First-principles data

HCl-induced splitting of Si(GeH3)(OH)2-GeH3 (SiGe model cluster) at its Si–Ge bond under aqueous conditions (3 further explicit waters, etchant at 1 mol/L, its parts already together, direct path with no adduct) was studied in ωB97M-V/C-PCM//B3LYP-D4 (remark: this method missed its lab check; the change with temperature is unreliable; ωB97M-V's barriers for Ge and SiGe are far above those from measured etch rates), where its log10 of the Eyring rate per bond in s⁻¹ (80 °C, 1 mol/L of preassociated etchant) equals -3.9.
Within r2SCAN-D4//ωB97X-D3(BJ), the ionizing electron–Ru(C4H6)(CO) collision in the gas phase that yields the Ru(C4H6) cation, a neutral CO fragment and 2 free electrons (ligand: butadiene) (remark: not checked against measurements) is found to have a thermochemical threshold energy at 0 K of 8.96 eV.
the gas-phase dissociative ionization e⁻ + WH2Cl2 → WHCl2 + H⁺ + 2 e⁻ was studied in ωB97M-V//ωB97X-D3(BJ) (remark: not checked against measurements), where its thermochemical threshold energy at 0 K equals 16.37 eV.
An N atom (bonded to 1 Al at 1.90 Å and 3 Ga at 1.95 Å; 0.9 Å into the GaN from the interface at the N face (000-1) of GaN) in a stack of fully strained Al0.25Ga0.75N epilayer on GaN(0001) was studied in hybrid DFT (HSE06) (remark: one small model of the interface; the alloy is an ordered stand-in), where its intrinsic-atomic-orbital (IAO) charge of N (ground state) equals -0.91 e.
Within r2SCAN on r2SCAN+rVV10 geometries, an N atom (in C4H12NSi; bonded to H, C and Si; accepting an H bond from O) of the adsorbed product of the step O-H* + SiH2(NHtBu)2 → O-SiH2(NHtBu)* + tBuNH2 on hydroxylated (0001) surface of α-Al2O3 with a bridging OH density of 15.3 nm⁻² (coverage 0.73 per nm²) (remark: the product may have lower forms) is found to have a Bader charge of N (ground state) of -1.57 e, a Bader charge of N (with the core hole, counting its charge) of -1.38 e and an adsorbate's gain of Bader electrons with the core hole (which overstates the charge transfer) of 0.14.
gaseous Ir(MeCp)(cod) (name: (1,5-cyclooctadiene)(methylcyclopentadienyl)iridium) was studied in ωB97M-V without VV10//ωB97X-D3(BJ), where its dipole moment equals 1.37 D.
the surface step Ta(CH3)3Cl2* + H* ⟶ Ta(CH3)2Cl2* + CH4* on Al3Ta(110) terminated by Al was studied in harmonic transition-state theory on RPBE//rev-vdW-DF2, where its log10 of the backward rate constant in s⁻¹ (300 °C, per site at unit coverages) equals -11.9.
Within ωB97M-V/SMD//B3LYP-D4, the aqueous cleavage of the Si-O bond of SiF3-OSi(OH)2F (a cluster model of SiO2) by water (3 further explicit waters, in pure water, associative path) (remark: this method missed its lab check) is found to have a Gibbs energy of the fourth transition state relative to the separated reactants (Si-O breaks, 25 °C) of 20.5 kJ/mol and a Gibbs energy of the product complex relative to the separated reactants (25 °C) of 13.2 kJ/mol.
polar orthorhombic ZrO2 with Si substituting for 6.25% of the cations (stress-free, one quasi-random Zr30Si2O64 cell) was studied in DFT (LDA) (remark: not checked against measurements), where its lattice constant a equals 5.237 Å, its lattice constant b equals 5.004 Å and its lattice constant c equals 5.011 Å.
Within r2SCAN+rVV10, fluorinated monoclinic HfO2(001) carrying 7.6 μ-F per nm², after 1.9 HF per nm² have adsorbed (1.05 nm² cell) (remark: from a provisional projection; the starting surface has a lower form) is found to have a mean H-O ICOHP (added H bonded to 1 O) of -9.22 eV and a mean H-O bond order ICOBI (added H bonded to 1 O) of 0.74.
the gas-phase dissociative electron attachment e⁻ + Nb(NMe2) → Nb + NMe2⁻ was studied in r2SCAN-D4//ωB97X-D3(BJ) (remark: not checked against measurements), where its thermochemical threshold energy at 0 K equals 2.94 eV.
gaseous AlBr2(OMe2) (name: dibromo(dimethyl ether)aluminium) was studied in ωB97M-V//ωB97X-D3(BJ) (remark: not checked against measurements), where its adiabatic electron affinity equals 1.83 eV.
Within transition-state theory on ωB97M(2)//PBE0-D3(BJ), the gas-phase reaction Co(acac)2 + H2 → CoH(acac) + Hacac (acac: acetylacetonato) (remark: not checked against measurements; the saddle lies below the separated products; oxidative addition wasn't searched) is found to have a log10 of the rate per molecule in s⁻¹ under 100 Pa of the co-reactant (200 °C) of -9.6, a log10 of the rate per molecule in s⁻¹ under 100 Pa of the co-reactant (300 °C) of -7.1 and a log10 of the rate per molecule in s⁻¹ under 100 Pa of the co-reactant (400 °C) of -5.3.
Within DFT (r2SCAN), V_O in TiN(001)/a-Al2O3/TiN(001) with 5.2×10¹⁴ cm⁻² extra O (7.7 Å from the electrode's outer plane at interface 2, in the amorphous Al2O3, at a site bonded to 4 Al, 8.6×10¹³ per cm²) (remark: one site in one model; only metastable here) is found to have a charge state at the electrode's Fermi level of 2 e, a number of Bader electrons that the electrode gains from the defect of 0.72 and a shortest distance across the vacancy, Al-Al of 2.92 Å.
Within LAK on r2SCAN geometries, an In atom (neighbours O at 2.07, 2.11, 2.13, 2.15 and 2.23 Å; nearest metal Ga at 3.20 Å; 2.54 Å from the defect) at an O vacancy (charge +1; the missing O was bonded to 3 In and 1 Ga; nearest metals Ga at 1.8 Å, In at 2.3 Å, In at 2.5 Å, In at 2.7 Å and Ga at 3.3 Å) in InGaZnO4 in a low-density amorphous state at 5.53 g/cm³ (remark: a learned potential made the glass; this form is never the stable one in HSE06) is found to have a net s spin on the atom (in its PAW sphere) of 0.001 electrons, a net p spin on the atom (in its PAW sphere) of 0.000 electrons and a net d spin on the atom (in its PAW sphere) of 0.001 electrons.
gaseous MoO(OMe) (name: methoxooxomolybdenum) was studied in binary-encounter-Bethe (BEB) theory on Hartree-Fock orbitals with an ωB97M-V threshold (remark: not checked against measurements; Hartree-Fock's electronic state may differ from DFT's), where its electron-impact ionization rate coefficient (Maxwellian electrons, kT = 2 eV) equals 3.7e-16 m³/s, its electron-impact ionization rate coefficient (Maxwellian electrons, kT = 3 eV) equals 2.3e-15 m³/s, its electron-impact ionization rate coefficient (Maxwellian electrons, kT = 5 eV) equals 1.3e-14 m³/s and its electron-impact ionization rate coefficient (Maxwellian electrons, kT = 10 eV) equals 6.7e-14 m³/s.
The etch step (*O)2SiF2 + H2O(g) → (*O)SiF2(OH) + *OH (H2O breaking the Si-O back bond; once the site has reacted with 1 HF) on α-cristobalite SiO2(101) slab terminated with F at an areal density of 4.9 nm⁻² (1.63 nm² cell) was studied in rev-vdW-DF2//r2SCAN+rVV10 (remark: not checked against measurements), where its adsorption energy before reaction (negative if bound) equals -0.26 eV, its reaction energy (from the separated reactants to the product) equals -0.02 eV and its reaction energy (from the separated reactants to the product, at the best site found) equals -0.28 eV.
Within scalar-relativistic ωB97M-V, an isolated pair of neutral V and Rb atoms (lowest electronic state found, relative to the separate atoms) (remark: not checked against measurements) is found to have an interaction energy (2 Å apart) of 2.296 eV, an interaction energy (2.2 Å apart) of 1.064 eV, an interaction energy (2.4 Å apart) of 0.236 eV, an interaction energy (2.6 Å apart) of -0.278 eV and an interaction energy (2.8 Å apart) of -0.586 eV.
Within RPBE, F at the Σ3 (112)[1-10] symmetric tilt grain boundary in fcc Cu (one solute atom per 0.63 nm²) (remark: the same calculation in r2SCAN missed its lab check) is found to have a segregation energy from a substitutional site in bulk Cu (negative if bound) (most stable site) of -0.39 eV.
Within harmonic transition-state theory on rev-vdW-DF2, the reaction AlH3(N(CH3)3)* → AlH2(N(CH3)3)* + H* on Al/Sc-terminated Al3Sc(111) precovered with 10.3 Sc per nm² (1.16 nm² cell) (remark: this method missed its lab check on clean surfaces' barriers; the saddle has no imaginary mode on a rigid slab; may be too fast, as any rise to the separated fragments isn't counted) is found to have a log10 of the reaction probability per collision from the gas (300 °C) of 0.0.
Within DFT (PBEsol), Ta(110) with 25% of its top-layer atoms replaced by Co (remark: the added element's arrangement is assumed) is found to have a work function of 4.50 eV.
Within CCSD(T)//PBE0-D3(BJ), the gas-phase reaction ZrCp2F2 → ZrCp2F + F (remark: not checked against measurements) is found to have a bond dissociation enthalpy at 298 K of 574.9 kJ/mol.
the gas-phase reaction TaCl4(NHiPr) → TaHCl4 + HN=CMe2 was studied in transition-state theory on ωB97M-V//PBE0-D3(BJ) (remark: not checked against measurements; the saddle lies below the separated products), where its log10 of the high-pressure rate constant in s⁻¹ (200 °C) equals -4.0, its log10 of the high-pressure rate constant in s⁻¹ (300 °C) equals -1.0 and its log10 of the high-pressure rate constant in s⁻¹ (400 °C) equals 1.1.
CH3OH* → CH3O* + H* on Rh(111) already carrying 6.0 × 10¹⁴ Cl adatoms/cm² (1.01 nm² cell) was studied in harmonic transition-state theory on r2SCAN+rVV10//rev-vdW-DF2 (remark: the same calculation in rev-vdW-DF2 missed its lab check on clean surfaces' barriers; the slab's lower magnetic state isn't used), where its log10 of the forward rate constant in s⁻¹ (200 °C) equals 2.8, its log10 of the forward rate constant in s⁻¹ (300 °C) equals 4.6, its log10 of the forward rate constant in s⁻¹ (400 °C) equals 5.9, its log10 of the backward rate constant in s⁻¹ (300 °C, per site at unit coverages) equals 8.0 and its log10 of the reaction probability per collision from the gas (300 °C, if the layer doesn't block it) equals -4.3.
Within LAK on r2SCAN geometries, an In atom (bonded to 5 O; 3.62 Å from the defect) at an O vacancy holding one H (charge +1; as H on metal; the missing O was bonded to 1 In and 3 Zn; nearest metals Zn at 1.9 Å, Zn at 2.0 Å, Zn at 2.2 Å, In at 2.4 Å and Zn at 3.0 Å) in In-Zn-O in the amorphous phase (In:Zn at. ratio 1:1) (remark: such values missed their lab check, which had only other elements; a learned potential made the glass) is found to have a quadrupole coupling C_Q of ¹¹⁵In of -311 MHz.
the gas-phase reaction Ge(GeH3)Cl3 → GeCl3 + GeH3 was studied in CCSD(T)//PBE0-D3(BJ), where its bond dissociation enthalpy at 298 K equals 288.9 kJ/mol.
Al- and Nb-codoped o-HfO2 (Pca2₁), Al at 6.25% and Nb at 6.25% of the cation sublattice (stress-free, one quasi-random Hf28Al2Nb2O64 cell, uniform polarization reversal with oxygen crossing the cation planes, through Pbcm) was studied in DFT (PBEsol) (remark: the same calculation in r2SCAN+rVV10 missed its lab check; real films switch at far lower fields), where its intrinsic coercive field from the path's steepest slope (forward) equals 16.4 MV/cm and its intrinsic coercive field from the path's steepest slope (backward) equals 15.7 MV/cm.
Ti(CH3C(CH2)CH3)I3 adsorbed on Al-terminated γ-TiAl(110) was studied in rev-vdW-DF2 (remark: some starts fell apart, so it may be short-lived), where its net Bader charge on the adsorbate equals -2.11 e, its work function change on adsorption (one adsorbate per 1.37 nm²) equals 0.23 eV and its highest harmonic wavenumber of the adsorbate equals 3001 cm-1.
the dissociative attachment process e + TaFCl2 → F⁻ + TaCl2 in the gas phase was studied in ωB97M-V//ωB97X-D3(BJ) (remark: not checked against measurements; a ground state's spin is unsure; spin-contaminated), where its thermochemical threshold energy at 0 K equals 3.23 eV.
Within harmonic transition-state theory on optB88-vdW//rev-vdW-DF2, the reaction NH2* → NH* + H* on Ir(211) precovered with 9.1 NH per nm² (1.09 nm² cell) (remark: the same calculation in rev-vdW-DF2 missed its lab check on clean surfaces' barriers; the layer rearranges into a higher form than its reference, and a lower one may exist) is found to have a log10 of the forward rate constant in s⁻¹ (200 °C) of 2.4, a log10 of the forward rate constant in s⁻¹ (300 °C) of 4.2, a log10 of the forward rate constant in s⁻¹ (400 °C) of 5.5 and a log10 of the backward rate constant in s⁻¹ (300 °C, per site at unit coverages) of 9.2.
An O atom (bonded to 1 In and 2 Ga; 2.89 Å from the defect) at an O vacancy holding two H (charge +2; as one H on metal and a hydroxyl; the missing O was bonded to 3 In and 1 Zn; nearest metals Zn at 1.8 Å, In at 2.1 Å, In at 2.4 Å, In at 2.4 Å and Ga at 3.8 Å) in amorphous mixed oxide of indium, gallium and zinc in the atomic proportions 2:1:1 was studied in LAK on r2SCAN geometries (remark: such values missed their lab check; a learned potential made the glass), where its quadrupole coupling C_Q of ¹⁷O equals 4.25 MHz.
Within harmonic transition-state theory on optB88-vdW//rev-vdW-DF2, the reaction OSiO* → SiO* + O* on Ru/Si-terminated CsCl-type RuSi(110) (remark: the same calculation in rev-vdW-DF2 missed its lab check on barriers; a pose that displaces a surface atom is lower) is found to have a log10 of the backward rate constant in s⁻¹ (300 °C, per site at unit coverages) of 10.4.